DFT results

Compound; Space group; System; Method; Remark; Result
Pd3CaO4; Pm-3n; neutral O monovacancy, 32-atom cell; r2SCAN; -; electronic DOS in a window of about ±0.4 eV centered on the Fermi energy 0.246 states/eV per atom
InNi2Re; Fm-3m; -; PBE; -; "electronic DOS in a window of about ±0.4 eV centered on the Fermi energy 1.131 states/eV per atom; spin polarization ratio near the Fermi energy 6.51 %; maximum spin magnetic moment on a single atom 1.085 μB"
YIrAl; Imma; Zn substituting for Al, 12.5% Zn; PBE; -; electronic DOS in a window of about ±0.4 eV centered on the Fermi energy 0.623 states/eV per atom
rutile-type iridium dioxide; -; Sb replacing Ir, 12.5% Sb; LDA; -; electronic DOS in a window of about ±0.4 eV centered on the Fermi energy 0.424 states/eV per atom
HfSTe; P3m1; I substituting for S, 1 in 9; PBE+D3(BJ); doubtful; electronic DOS in a window of about ±0.4 eV centered on the Fermi energy 0.257 states/eV per atom
Al5CuAg4; P-6m2; Cd replacing Ag (site 1 of 2), 25% Cd; PBEsol; -; electronic DOS in a window of about ±0.4 eV centered on the Fermi energy 0.295 states/eV per atom
AlV2O4; I4_1/amd; neutral vanadium monovacancy, 28-atom cell; PBEsol; -; "electronic DOS in a window of about ±0.4 eV centered on the Fermi energy 0.522 states/eV per atom; spin polarization ratio near the Fermi energy 18.16 %; total spin magnetic moment of the cell 1.646 μB; maximum spin magnetic moment on a single atom 1.899 μB"
MgSc4CdAl2; R-3m; -; r2SCAN; -; electronic DOS in a window of about ±0.4 eV centered on the Fermi energy 0.646 states/eV per atom
AgTi2; I4/mmm; neutral Ti antisite on the Ag site, under +2% of biaxial strain in the (001) plane, 27-atom cell; LDA; -; electronic DOS in a window of about ±0.4 eV centered on the Fermi energy 0.901 states/eV per atom
Ni6Pt3Fe2Mn; Pmm2; -; PBEsol; -; "electronic DOS in a window of about ±0.4 eV centered on the Fermi energy 0.854 states/eV per atom; spin polarization ratio near the Fermi energy -30.38 %; maximum spin magnetic moment on a single atom 3.359 μB"
Si4CGe3; Amm2; -; optB88-vdW; -; electronic DOS in a window of about ±0.4 eV centered on the Fermi energy 0.133 states/eV per atom
δ3-molybdenum mononitride; -; neutral N monovacancy (site 2 of 2), 32-atom cell; PBE; -; electronic DOS in a window of about ±0.4 eV centered on the Fermi energy 0.442 states/eV per atom